Computed values

Pd4CrV in P4/mmm, tetragonal by r2SCAN => EFG Vzz (V) 1.80 ×10²¹ V/m², vanadium electric field gradient (EFG) asymmetry parameter 0.00, magnitude of the V quadrupole coupling constant 2.26 MHz, max. NQR freq. (V) 0.484 MHz, EFG Vzz (Cr) 0.01 ×10²¹ V/m²
C10H8CoN2O6V2 in P-1 by r²SCAN+rVV10 => EFG Vzz (Co) -14.5 ×10²¹ V/m², cobalt electric field gradient (EFG) asymmetry parameter 0.18, magnitude of the Co quadrupole coupling constant 147 MHz, max. NQR freq. (Co) 31.4 MHz
ordered Ag3In1.5Al0.5 in P21/m, monoclinic by r2SCAN => EFG Vzz (Al) -0.32 ×10²¹ V/m², aluminum electric field gradient (EFG) asymmetry parameter 0.03, magnitude of the Al quadrupole coupling constant 1.15 MHz, max. NQR freq. (Al) 0.344 MHz
BeNa2SiS4 in I-4, tetragonal by r2SCAN => EFG Vzz (S) 11.3 ×10²¹ V/m², sulfur electric field gradient (EFG) asymmetry parameter 0.25, magnitude of the S quadrupole coupling constant 19.0 MHz, max. NQR freq. (S) 9.59 MHz
Fe2Y2B2C in C2/m, monoclinic by r2SCAN => EFG Vzz (Y) -3.12 ×10²¹ V/m², yttrium electric field gradient (EFG) asymmetry parameter 0.42, EFG Vzz (Fe) 1.95 ×10²¹ V/m², iron electric field gradient (EFG) asymmetry parameter 0.74, EFG Vzz (B) 1.11 ×10²¹ V/m², boron electric field gradient (EFG) asymmetry parameter 0.96
C2H8NO5P in P21/c, monoclinic by r²SCAN+rVV10 => EFG Vzz (P) 3.58 ×10²¹ V/m², phosphorus electric field gradient (EFG) asymmetry parameter 0.50, EFG Vzz (N) 0.46 ×10²¹ V/m², nitrogen electric field gradient (EFG) asymmetry parameter 0.40, magnitude of the N quadrupole coupling constant 0.227 MHz, max. NQR freq. (N) 0.193 MHz
CoCrI6 in C2/c by r²SCAN+U+rVV10 => EFG Vzz (Co) 8.36 ×10²¹ V/m², cobalt electric field gradient (EFG) asymmetry parameter 0.06, magnitude of the Co quadrupole coupling constant 84.9 MHz, max. NQR freq. (Co) 18.2 MHz, EFG Vzz (Cr) 0.15 ×10²¹ V/m², chromium electric field gradient (EFG) asymmetry parameter 0.50
Ac3CeCs3Te8 in R-3m, rhombohedral by r²SCAN+rVV10 => EFG Vzz (Ac) 8.51 ×10²¹ V/m², actinium electric field gradient (EFG) asymmetry parameter 0.22
Rb2AsF5 in Cmcm, orthorhombic by r2SCAN => EFG Vzz (As) -18.8 ×10²¹ V/m², arsenic electric field gradient (EFG) asymmetry parameter 0.05, magnitude of the As quadrupole coupling constant 141 MHz, max. NQR freq. (As) 70.8 MHz
PtV in P4/mmm, tetragonal by r2SCAN => EFG Vzz (V) 2.24 ×10²¹ V/m², vanadium electric field gradient (EFG) asymmetry parameter 0.00, magnitude of the V quadrupole coupling constant 2.82 MHz, max. NQR freq. (V) 0.603 MHz
CaMg15 in P-6m2 by r2SCAN => EFG Vzz (Ca) 0.77 ×10²¹ V/m², calcium electric field gradient (EFG) asymmetry parameter 0.00, magnitude of the Ca quadrupole coupling constant 0.760 MHz, max. NQR freq. (Ca) 0.163 MHz
Mn4LaSi2 in Cmmm, orthorhombic by r2SCAN => EFG Vzz (La) 1.32 ×10²¹ V/m², lanthanum electric field gradient (EFG) asymmetry parameter 0.34, magnitude of the La quadrupole coupling constant 6.56 MHz, max. NQR freq. (La) 1.39 MHz, EFG Vzz (Si) 3.08 ×10²¹ V/m², silicon electric field gradient (EFG) asymmetry parameter 0.03